We ran r²SCAN on SrW2Si2C (P4/mmm) and found that its mean atomic volume is 16.5 Å³ per atom. We ran r2SCAN50+SOC on CdScGaSe2Te2 (C2) and found that its calculated direct band gap is 4.724 eV. When full-Heusler ScPd2Sn (under uniaxial strain of +3% in the [001] direction) is calculated with HSE06, the calculated E_g is 0.00 eV. As measured, unstrained ScPd2Sn (BiF3 type, Fm-3m) has a band gap of 0 eV (a metal, no gap). When ordered Ta0.5Nb0.5Co3 (P4/mmm) is calculated with HSE06, the calculated E_g is 0.00 eV. We ran evGW0@r2SCAN on stannite Cu2HgSiTe4 (I-42m) (under uniaxial strain of +0.8% in the [100] direction) and found that its calculated direct band gap is 0.487 eV. When ordered Sn0.25Si0.75 (Imm2) is calculated with r²SCAN, the mean atomic volume is 23.4 Å³ per atom. When SrMgC2O6 (R-3) is calculated with PBEsol, the electron band mass is 1.37 m0. We ran LDA on potassium bisulfide (I4/m) and found that its mean atomic volume is 18.0 Å³ per atom. When monoclinic zinc tungsten oxide (+2.4% [001] uniaxial strain, lateral dimensions fixed) is calculated with r²SCAN (remark: without LO-TO splitting), the highest-frequency Γ mode without LO–TO splitting is 889 cm⁻¹. Experiment gives unstrained ZnWO4 (wolframite, P2/c) a highest zone-centre phonon of 906.9 cm⁻¹ (298 K, highest Raman-active mode, Ag; infrared modes not listed, Raman spectroscopy). We ran HSE06 on Cu2In (Fd-3m) (remark: without LO-TO splitting) and found that its highest-frequency Γ mode without LO–TO splitting is 278 cm⁻¹. When Cs3RbNa2P2 (P3m1) is calculated with SevenNet-l3i5 (machine-learned potential), the enthalpy of formation is -0.24 eV/atom. We ran PET-OMAD-S (machine-learned potential) on ordered ZnS0.25Se0.75 (Cm) (-1% (001) biaxial strain) and found that its mean atomic volume is 21.3 Å³ per atom. When MnFe2Si3 (Cmmm) (keeping the MnFe2Ge3 lattice) is calculated with r²SCAN, the average nearest-neighbor distance ⟨d_NN⟩ is 2.494 Å and the mean Si-site bond distance (CN = 6) is 2.506 Å. We ran PET-OMAD-S (machine-learned potential) on lanthanum sesquiselenide (P21/m) and found that its mean atomic volume is 32.0 Å³ per atom. When BeHgZnTe3 (Imm2) is calculated with PET-OMAD-S (machine-learned potential), the bulk modulus is 49 GPa. When cubic Laves phase ZrNi2 is calculated with vdW-DF-cx, the enthalpy of formation is -0.43 eV/atom.